Computed values

Within PBEsol on r²SCAN geometries, the W primary knock-on atom (PKA) in WSe₂ (2H stacking, CN = 6 (Se), 150-atom cell, 0 K, cell parameters from r2SCAN+rVV10, launched in the [1 -0.71 -0.29 -0.73] direction, 24° off the nearest bond, miss distance 1.0 Å from the Se atom 2.3 Å in front, one MD trajectory, 27.1 eV PKA) (remark: not checked against measurements) is found to have an E_stored (relaxed defect configuration) of 8.12 eV. A recoiling As atom in AlAs [F-43m] (bonded to 4 Al, 144-atom cell at 0 K, kicked along [-0.08 -1 -0.75], 33° from pointing at a bonded neighbour, on a line that passes 0.6 Å from the As atom 4.0 Å ahead, one trajectory after a recoil of 46.9 eV) was studied in RPBE on r²SCAN geometries (remark: not checked against measurements), where its E_stored (relaxed defect configuration) equals 11.35 eV. Within RPBE on r²SCAN geometries, a recoiling N atom in BN (hexagonal BN structure, bonded to 3 B, 192-atom cell at 0 K, at r2SCAN+rVV10's lattice, kicked along [0 -1 1 0.32], 63° from pointing at a bonded neighbour, on a line that passes 1.2 Å from the B atom 2.6 Å ahead, one trajectory after a recoil of 24.8 eV) (remark: not checked against measurements) is found to have an E_stored (relaxed defect configuration) of 10.56 eV. Within r²SCAN molecular dynamics, a recoiling N atom in Si3N4 (β-Si3N4 structure, on a threefold axis, bonded to 3 Si, 182-atom cell at 0 K, kicked about 3° off the line of one of its bonds, towards that neighbour, 3° from pointing at a bonded neighbour, 87° from the c axis, on a line that passes 0.1 Å from the Si atom 1.7 Å ahead) (remark: not checked against measurements) is found to have a total formation energy of the relaxed defects left by a recoil of 51.4 eV of 6.24 eV, a total formation energy of the relaxed defects left by a recoil of 56.3 eV of 20.72 eV and a total formation energy of the relaxed defects left by a recoil of 61.6 eV of 20.37 eV. Within PBEsol on r²SCAN geometries, the Si primary knock-on atom (PKA) in SiC [P6₃mc, #186] (4H polytype, single trajectory of a 61.6 eV PKA on one of the inequivalent sites, coordinated by 4 C, 192-atom supercell at 0 K, recoil direction about 3° from [0001] and 3° from the direction to a bonded neighbor, impact parameter 0.1 Å with the C atom 1.9 Å ahead) (remark: not checked against measurements) is found to have an E_stored (relaxed defect configuration) of 5.29 eV. The N primary knock-on atom (PKA) in GaN [P6₃mc, #186] (wurtzite (B4), 4-fold coordinated by Ga, 192-atom box at 0 K, initial momentum tilted about 3° from [000-1] and 3° from the bond vector toward a neighbor, with the Ga atom 1.9 Å ahead lying 0.1 Å off the recoil axis, one simulation with 74 eV transferred to the struck atom) was studied in HSE06 on r²SCAN geometries (remark: not checked against measurements), where its E_stored (relaxed defect configuration) equals 8.02 eV. Within HSE06 on r²SCAN geometries, a recoiling O atom in InGaZnO4 (layered, Ga/Zn-ordered structure, axes b < a < c, bonded to 3 In and 1 Zn, 182-atom cell at 0 K, kicked along [0.04 1 0.49], 31° from pointing at a bonded neighbour, on a line that passes 1.1 Å from the O atom 2.6 Å ahead, one trajectory after a recoil of 20.6 eV) (remark: not checked against measurements) is found to have an E_stored (relaxed defect configuration) of 6.00 eV. Within PBEsol on r²SCAN geometries, a recoiling Te atom in Sb2Te3 (tetradymite structure, bonded to 6 Sb, 140-atom cell at 0 K, at r2SCAN+rVV10's lattice, kicked along [-0.35 1 -0.65 0.03], 36° from pointing at a bonded neighbour, on a line that passes 0.9 Å from the Te atom 4.2 Å ahead, one trajectory after a recoil of 10.9 eV) (remark: not checked against measurements) is found to have an E_stored (relaxed defect configuration) of 0.99 eV. Within r2SCAN, the S primary knock-on atom (PKA) in WS₂ (polytype 2H, knock-on atom with 3 bonds to W, 150-atom box at 0 K, r2SCAN+rVV10 cell parameters, knock-on direction roughly 3° from [000-1] and 128° away from heading toward a bonded neighbor, W atom 4.7 Å ahead lying 0.2 Å off the launch axis, initial kinetic energy 9.09 eV, one simulation) (remark: not checked against measurements) is found to have an E_stored (relaxed defect configuration) of 6.51 eV. The Sb primary knock-on atom (PKA) in AlSb [F-43m, #216] (primary knock-on atom with 4 bonds to Al, directed along [1 0.08 0.09], 55° from head-on with a bonded neighbor, aimed 1.6 Å wide of the Al atom 4.9 Å ahead, 144-atom system at 0 K) was studied in r²SCAN molecular dynamics (remark: not checked against measurements), where its total formation energy of the relaxed defects left by a recoil of 14.3 eV equals 7.29 eV.